Calculated properties

* tetragonal YPd$_{3}$Ge (space group P4mm, tetragonal), (001) biaxial strain, ε = +3%: r2SCAN meta-GGA density of states N(E) averaged over approximately E$_{F}$ ± 0.2 eV 0.541 states/eV per atom, strain energy 10.33 meV per atom, mean biaxial stress (tension positive) 2.826 GPa
* orthorhombic TiMoSi$_{4}$ (space group Amm2, orthorhombic): DFT-LDA density of states N(E) averaged over approximately E$_{F}$ ± 0.2 eV 0.609 states/eV per atom
* FePt2Ni (space group P4/mmm): r2SCAN meta-GGA (remark: not the ground state) density of states N(E) averaged over approximately E$_{F}$ ± 0.2 eV 0.550 states/eV per atom, mean Fermi velocity ⟨v$_{F}$⟩ 4.462 10⁵ m/s, electron spin polarization in an energy window around E$_{F}$ -52.10 %, largest local magnetic moment (spin contribution) 3.482 Bohr magnetons
* orthorhombic TiSi (space group Cmmm, orthorhombic), (010) biaxial strain, ε = +0.8%: r2SCAN meta-GGA density of states N(E) averaged over approximately E$_{F}$ ± 0.2 eV 0.506 states/eV per atom, strain energy 1.328 meV per atom, mean biaxial stress (tension positive) 1.764 GPa